Relaxed structures from a DFT study of SiHI2 adsorbed on Ni-terminated δ-Ni2Si(100) (axes b < a < c) precovered with 15.3 Si per nm²

They can include metastable forms and reference structures, such as a clean host or a free molecule. Learned potentials proposed many of the starting structures, and made any amorphous part.

A slab (HI2Ni48Si41), relaxed in rev-vdW-DF2 with the first 32 atoms held:
92
Lattice="10.2355 0 0 -0.551 10.2207 0 0 0 25" pbc="T T F"
Ni 0.311 1.679 6
Ni 7.85 4.234 6
Ni 5.154 6.789 6
Ni 2.457 9.344 6
Ni 4.737 0.949 6.646
Ni 2.041 3.504 6.646
Ni 9.58 6.059 6.646
Ni 6.883 8.614 6.646
Si 9.008 0.055 6.872
Si 6.311 2.61 6.872
Si 3.615 5.165 6.872
Si 0.918 7.72 6.872
Si 2.542 1.332 7.232
Si -0.155 3.887 7.232
Si 7.384 6.443 7.232
Si 4.687 8.998 7.232
Ni 8.507 2.226 7.459
Ni 5.81 4.782 7.459
Ni 3.114 7.337 7.459
Ni 0.417 9.892 7.459
Ni 6.777 0.401 8.104
Ni 4.081 2.956 8.104
Ni 1.384 5.511 8.104
Ni 8.923 8.067 8.104
Ni 0.762 2.154 8.508
Ni 8.3 4.709 8.508
Ni 5.604 7.264 8.508
Ni 2.907 9.819 8.508
Ni 9.268 0.329 9.154
Ni 6.571 2.884 9.154
Ni 3.874 5.439 9.154
Ni 1.178 7.994 9.154
Si 5.003 1.228 9.327
Si 2.302 3.781 9.282
Si 9.846 6.341 9.314
Si 7.15 8.892 9.298
Si 8.783 2.482 9.733
Si 6.051 5.067 9.728
Si 3.366 7.628 9.697
Si 0.686 10.159 9.692
Ni 2.799 1.595 9.912
Ni 0.112 4.168 9.899
Ni 7.649 6.724 9.901
Ni 4.945 9.271 9.915
Ni 7.266 0.859 10.619
Ni 4.511 3.454 10.613
Ni 1.886 6.053 10.672
Ni 9.428 8.6 10.675
Ni 7.812 4.199 10.989
Ni 0.255 1.513 11.142
Ni 5.01 6.728 11.123
Ni 2.306 9.213 11.193
Ni 1.992 3.479 11.53
Ni 4.669 0.878 11.612
Ni 9.531 5.979 11.566
Ni 6.878 8.562 11.563
Si 6.22 2.517 11.903
Si 2.455 1.3 12.143
Si -0.196 3.807 12.134
Si 3.526 5.095 12.067
Si 7.317 6.37 12.127
Si 0.823 7.618 12.065
Si 4.66 8.913 12.138
Si 8.393 10.191 12.098
Ni 8.42 2.273 12.469
Ni 5.834 4.697 12.456
Ni 3.147 7.307 12.845
Ni 0.371 9.925 12.901
Ni 6.729 0.288 13.1
Ni 3.93 2.92 13.097
Ni 1.277 5.402 13.1
Ni 8.859 7.872 13.104
Si 2.495 9.383 13.654
Si 5.111 6.579 13.811
Si 0.068 1.604 13.854
Si 7.498 3.922 14.114
Si 6.73 8.392 14.105
Si 4.656 0.887 14.166
Si 1.781 3.297 14.161
Si 9.181 5.679 14.153
Si 8.089 1.674 14.745
Si 5.218 4.36 14.734
Si 0.203 8.572 14.746
Si 1.993 6.964 14.869
Si 6.522 0.05 15.515
Si 3.715 2.68 15.531
Si 0.8 5.011 15.528
Si 8.469 7.574 15.578
H 4.664 8.136 16.532
Si 3.271 7.62 16.738
I 1.996 9.609 17.594
I 3.435 5.866 18.467

A slab (HI2Ni48Si41), relaxed in rev-vdW-DF2 with the first 32 atoms held:
92
Lattice="10.2355 0 0 -0.551 10.2207 0 0 0 25" pbc="T T F"
Ni 0.311 1.679 6
Ni 7.85 4.234 6
Ni 5.154 6.789 6
Ni 2.457 9.344 6
Ni 4.737 0.949 6.646
Ni 2.041 3.504 6.646
Ni 9.58 6.059 6.646
Ni 6.883 8.614 6.646
Si 9.008 0.055 6.872
Si 6.311 2.61 6.872
Si 3.615 5.165 6.872
Si 0.918 7.72 6.872
Si 2.542 1.332 7.232
Si -0.155 3.887 7.232
Si 7.384 6.443 7.232
Si 4.687 8.998 7.232
Ni 8.507 2.226 7.459
Ni 5.81 4.782 7.459
Ni 3.114 7.337 7.459
Ni 0.417 9.892 7.459
Ni 6.777 0.401 8.104
Ni 4.081 2.956 8.104
Ni 1.384 5.511 8.104
Ni 8.923 8.067 8.104
Ni 0.762 2.154 8.508
Ni 8.3 4.709 8.508
Ni 5.604 7.264 8.508
Ni 2.907 9.819 8.508
Ni 9.268 0.329 9.154
Ni 6.571 2.884 9.154
Ni 3.874 5.439 9.154
Ni 1.178 7.994 9.154
Si 5.002 1.229 9.327
Si 2.303 3.786 9.299
Si 9.847 6.341 9.315
Si 7.145 8.89 9.282
Si 8.779 2.482 9.728
Si 6.05 5.071 9.733
Si 3.365 7.62 9.692
Si 0.695 10.16 9.697
Ni 2.801 1.604 9.915
Ni 0.112 4.168 9.901
Ni 7.649 6.724 9.899
Ni 4.936 9.269 9.912
Ni 7.251 0.858 10.613
Ni 4.512 3.469 10.62
Ni 1.889 6.045 10.675
Ni 9.436 8.597 10.672
Ni 7.817 4.194 10.99
Ni 0.258 1.532 11.123
Ni 4.99 6.723 11.142
Ni 2.334 9.186 11.193
Ni 6.861 8.564 11.53
Ni 4.67 0.877 11.612
Ni 1.989 3.495 11.563
Ni 9.502 6.006 11.566
Si 6.223 2.513 11.902
Si 2.458 1.3 12.138
Si 10.011 3.817 12.127
Si 3.533 5.096 12.098
Si 7.305 6.397 12.134
Si 0.82 7.62 12.065
Si 4.659 8.909 12.143
Si 8.392 10.182 12.067
Ni 8.421 2.246 12.457
Ni 5.862 4.697 12.469
Ni 0.386 9.923 12.846
Ni 3.149 7.292 12.901
Ni 6.748 0.248 13.097
Ni 3.97 2.902 13.1
Ni 1.193 5.436 13.104
Ni 8.819 7.954 13.101
Si 2.493 9.384 13.656
Si 0.103 1.625 13.811
Si 5.092 6.541 13.854
Si 1.827 3.34 14.105
Si 7.557 3.865 14.114
Si 4.679 0.863 14.166
Si 9.221 5.641 14.153
Si 6.69 8.344 14.161
Si 8.117 1.612 14.735
Si 5.281 4.334 14.745
Si 1.808 7.051 14.747
Si 0.105 8.752 14.87
Si 6.52 0.021 15.532
Si 3.743 2.683 15.515
Si 8.454 7.456 15.527
Si 0.915 5.032 15.577
H 1.686 1.259 16.531
Si 0.69 10.063 16.738
I 2.74 8.891 17.598
I 9.164 10.14 18.465

A slab (HI2Ni48Si41), relaxed in rev-vdW-DF2 with the first 32 atoms held:
92
Lattice="10.2355 0 0 -0.551 10.2207 0 0 0 25" pbc="T T F"
Ni 0.311 1.679 6
Ni 7.85 4.234 6
Ni 5.154 6.789 6
Ni 2.457 9.344 6
Ni 4.737 0.949 6.646
Ni 2.041 3.504 6.646
Ni 9.58 6.059 6.646
Ni 6.883 8.614 6.646
Si 9.008 0.055 6.872
Si 6.311 2.61 6.872
Si 3.615 5.165 6.872
Si 0.918 7.72 6.872
Si 2.542 1.332 7.232
Si -0.155 3.887 7.232
Si 7.384 6.443 7.232
Si 4.687 8.998 7.232
Ni 8.507 2.226 7.459
Ni 5.81 4.782 7.459
Ni 3.114 7.337 7.459
Ni 0.417 9.892 7.459
Ni 6.777 0.401 8.104
Ni 4.081 2.956 8.104
Ni 1.384 5.511 8.104
Ni 8.923 8.067 8.104
Ni 0.762 2.154 8.508
Ni 8.3 4.709 8.508
Ni 5.604 7.264 8.508
Ni 2.907 9.819 8.508
Ni 9.268 0.329 9.154
Ni 6.571 2.884 9.154
Ni 3.874 5.439 9.154
Ni 1.178 7.994 9.154
Si 5.003 1.227 9.323
Si 2.303 3.782 9.283
Si 9.846 6.341 9.313
Si 7.15 8.892 9.302
Si 8.784 2.481 9.732
Si 6.048 5.069 9.734
Si 3.366 7.628 9.694
Si 0.687 10.156 9.694
Ni 2.798 1.594 9.909
Ni 0.113 4.168 9.898
Ni 7.649 6.724 9.901
Ni 4.944 9.269 9.918
Ni 7.267 0.857 10.616
Ni 4.504 3.453 10.607
Ni 1.89 6.053 10.676
Ni 9.426 8.599 10.674
Ni 7.818 4.199 10.985
Ni 0.25 1.509 11.14
Ni 4.996 6.731 11.138
Ni 2.309 9.202 11.204
Ni 1.986 3.475 11.532
Ni 4.667 0.879 11.604
Ni 9.53 5.98 11.563
Ni 6.874 8.559 11.566
Si 6.219 2.515 11.891
Si 2.451 1.291 12.138
Si -0.201 3.806 12.131
Si 3.52 5.096 12.075
Si 7.316 6.369 12.127
Si 0.822 7.616 12.064
Si 4.654 8.914 12.143
Si 8.39 10.188 12.099
Ni 5.833 4.694 12.435
Ni 8.417 2.275 12.47
Ni 3.151 7.308 12.893
Ni 0.369 9.917 12.9
Ni 6.728 0.289 13.093
Ni 3.93 2.917 13.085
Ni 1.266 5.407 13.102
Ni 8.859 7.87 13.102
Si 2.491 9.387 13.671
Si 5.114 6.578 13.829
Si 0.06 1.594 13.854
Si 1.778 3.284 14.139
Si 7.498 3.912 14.103
Si 6.727 8.391 14.114
Si 4.654 0.89 14.158
Si 9.17 5.679 14.164
Si 8.076 1.658 14.743
Si 5.219 4.355 14.71
Si 0.199 8.566 14.747
Si 1.997 6.962 14.883
Si 6.499 0.034 15.513
Si 3.717 2.69 15.518
Si 0.799 4.984 15.51
Si 8.464 7.578 15.582
Si 2.745 7.496 17.05
I 1.992 9.877 17.452
I 5.113 7.144 17.717
H 1.96 6.722 18.059

A slab (HI2Ni48Si41), relaxed in rev-vdW-DF2 with the first 32 atoms held:
92
Lattice="10.2355 0 0 -0.551 10.2207 0 0 0 25" pbc="T T F"
Ni 0.311 1.679 6
Ni 7.85 4.234 6
Ni 5.154 6.789 6
Ni 2.457 9.344 6
Ni 4.737 0.949 6.646
Ni 2.041 3.504 6.646
Ni 9.58 6.059 6.646
Ni 6.883 8.614 6.646
Si 9.008 0.055 6.872
Si 6.311 2.61 6.872
Si 3.615 5.165 6.872
Si 0.918 7.72 6.872
Si 2.542 1.332 7.232
Si -0.155 3.887 7.232
Si 7.384 6.443 7.232
Si 4.687 8.998 7.232
Ni 8.507 2.226 7.459
Ni 5.81 4.782 7.459
Ni 3.114 7.337 7.459
Ni 0.417 9.892 7.459
Ni 6.777 0.401 8.104
Ni 4.081 2.956 8.104
Ni 1.384 5.511 8.104
Ni 8.923 8.067 8.104
Ni 0.762 2.154 8.508
Ni 8.3 4.709 8.508
Ni 5.604 7.264 8.508
Ni 2.907 9.819 8.508
Ni 9.268 0.329 9.154
Ni 6.571 2.884 9.154
Ni 3.874 5.439 9.154
Ni 1.178 7.994 9.154
Si 5.007 1.234 9.318
Si 2.3 3.791 9.298
Si 9.853 6.343 9.333
Si 7.158 8.896 9.301
Si 8.787 2.489 9.691
Si 6.058 5.055 9.734
Si 3.364 7.632 9.694
Si 0.679 10.163 9.701
Ni 2.793 1.604 9.894
Ni 0.106 4.167 9.918
Ni 7.653 6.721 9.892
Ni 4.958 9.282 9.893
Ni 4.516 3.441 10.615
Ni 7.301 0.897 10.652
Ni 1.869 6.062 10.686
Ni 9.438 8.602 10.693
Ni 7.8 4.114 11.034
Ni 4.983 6.697 11.121
Ni 0.177 1.509 11.166
Ni 2.256 9.159 11.23
Ni 4.625 0.863 11.576
Ni 1.956 3.463 11.551
Ni 9.485 5.96 11.585
Ni 6.851 8.525 11.55
Si 6.204 2.483 11.969
Si 2.421 1.286 12.107
Si 9.958 3.747 12.139
Si 3.511 5.066 12.055
Si 7.283 6.332 12.104
Si 0.776 7.581 12.134
Si 4.593 8.859 12.076
Si 8.355 10.169 12.128
Ni 5.813 4.682 12.471
Ni 8.367 2.224 12.729
Ni 3.127 7.252 12.876
Ni 0.358 9.933 12.898
Ni 6.608 0.19 13
Ni 3.941 2.893 13.092
Ni 1.191 5.35 13.095
Ni 8.791 7.879 13.106
Si 2.481 9.349 13.671
Si 0.106 1.602 13.892
Si 5.068 6.528 13.857
Si 4.625 0.878 14.123
Si 1.818 3.298 14.133
Si 6.696 8.348 14.087
Si 7.552 3.921 14.216
Si 9.225 5.702 14.19
Si 1.831 6.976 14.72
Si 0.116 8.625 14.735
Si 5.258 4.324 14.759
Si 6.748 0.238 15.245
Si 8.411 1.946 15.237
Si 3.723 2.659 15.52
Si 0.886 5 15.587
Si 8.428 7.569 15.589
I 3.852 7.885 17.244
Si 5.34 9.898 17.333
H 5.064 0.749 17.961
I 7.238 9.48 18.861
